## double perovskite Ba₂YNbO₆, (110) slab, 9.0 Å slab
DFT (PBE) results
mean distance to the nearest neighbour: 2.168 Å
distance between the film's outermost nuclei: 8.602 Å
shortest distance between two atoms: 1.845 Å